Computed values

r2SCAN+rVV10 predicts that the reaction O-As(NMe2)2* + H2O → O-As(NMe2)(OH)* + HNMe2 (co-reactant's ligand exchange; following O-H* + As(NMe2)3 → O-As(NMe2)2* + HNMe2; the grafted As is bonded to one O of the surface) on low-cristobalite SiO$_{2}$(101) carrying 4.9 single (Q³) SiOH groups per 100 Å² (computational cell spanning 1.63 nm^2) (remark: so low a frequency is only rough) has a lower bound on the imaginary frequency of the transition state of 193 cm⁻¹.
r2SCAN+rVV10 predicts that the etch step Cl2(g) → Cl (on a further Si and its neighbour Si) + Cl (on the site's own Si), with the surface's Si-Si parted (the first reaction of Cl2 near the Si-Si chain bond of (*Si)(*SiF)2SiF) on Si(110):F (1 F per top Si) (lateral cell size: 1.25 nm²) (remark: so low a frequency is only rough) has a lower bound on the imaginary frequency of the transition state of 49 cm⁻¹.
r2SCAN+rVV10 predicts that the reaction O-Zr(NEtMe)3* + H2O → O-Zr(NEtMe)2(OH)* + HNEtMe (co-reactant's ligand exchange; following O-H* + Zr(NEtMe)4 → O-Zr(NEtMe)3* + HNEtMe; the grafted Zr is bonded to one O and one OH of the surface) on hydroxylated hexagonal La2O3(0001), with 10.0 OH per nm² (1.20 nm² cell) (remark: the saddle covers only a later part of the step) has a lower bound on the imaginary frequency of the transition state of 80 cm⁻¹.
r2SCAN+rVV10 gives the reaction O-H* + Ta(NMe2)5 → O-Ta(NMe2)4* + HNMe2 (first ligand exchange) on hydroxylated m-ZrO$_{2}$($\bar{1}$11) slab carrying 4.5 bridging OH groups per square nanometre (computational cell spanning 1.33 nm^2) (remark: so low a frequency is only rough) a lower bound on the imaginary frequency of the transition state of 57 cm⁻¹.
r2SCAN+rVV10 gives the reaction O-Ga(NMe2)2* + H2O → O-Ga(NMe2)(OH)* + HNMe2 (co-reactant's ligand exchange; following O-H* + Ga(NMe2)3 → O-Ga(NMe2)2* + HNMe2; the grafted Ga is bonded to one O and one OH of the surface) on hydroxylated rutile SnO$_{2}$(110) with 4.7 on-top OH and 4.7 bridging OH per square nanometre (1.29 nm² simulation cell) (remark: sensitive to the slab's thickness; the reference surface relaxed to a lower form; the starting surface has a lower form; the surface rearranged as it relaxed) a lower bound on the imaginary frequency of the transition state of 650 cm⁻¹.
r2SCAN+rVV10 predicts that the etch step (*Ge)2(*SiCl)GeCl → the surface without it + GeCl2(g) (GeCl2 leaving, with its neighbour's Cl; once the site has reacted with 1 Cl2) on bare Si$_{0.5}$Ge$_{0.5}$(100) with buckled dimers (p(2×2)) (lateral cell size: 1.22 nm²) (remark: one random arrangement of the alloy; the saddle covers only part of the step; the saddle may be that of another motion; so low a frequency is only rough) has a lower bound on the imaginary frequency of the transition state of 62 cm⁻¹.
r2SCAN+rVV10 gives the reaction AsH3(g) + Cl* → AsH2* + HCl(g) (exchange with a surface group; the molecule's H atom bonds to the surface group's Cl atom, and the rest of the molecule stays on the surface) at a surface Al atom on AlAs(110) slab, otherwise clean (an adjacent As capped with H, A$_{cell}$ = 1.36 nm²) (remark: the saddle may be that of another motion; so low a frequency is only rough) a lower bound on the imaginary frequency of the transition state of 59 cm⁻¹.
r2SCAN+rVV10 gives the etch step (*N)SiF3 + CHF3(g) → *N(CHF2) + SiF4(g) (CHF3 breaking the last Si-N back bond; once the site has reacted with 2 HF) on amorphous Si$_{3}$N$_{4}$ with 4.3 × 10¹⁴ F/cm² and 4.3 × 10¹⁴ NH/cm² (scission of the 1.67 Å bond at the Si with starting bonds Si-F 1.57, 1.58, 1.58 Å and Si-N 1.67 Å, in-plane cell area 1.16 nm²) (remark: one patch of a glass that a learned potential made; one site of one small amorphous model; the surface is metastable, as it has a lower form; so low a frequency is only rough) a lower bound on the imaginary frequency of the transition state of 53 cm⁻¹.